## InAsO$_{4}$ (indium(III) arsenate) (I4$_{1}$/amd)
PBEsol results
ε(0): 11.3

## matlockite-type BaFCl (P4/nmm)
r2SCAN+D4 results
ε(0): 8.1

## TaNO (C2/m), (100)-plane biaxial strain: -1.2%
r²SCAN results
ε(0): 32.2

## ScCl$_{3}$ (scandium(III) chloride) (Pm-3m)
PBEsol results
ε(0): 19.8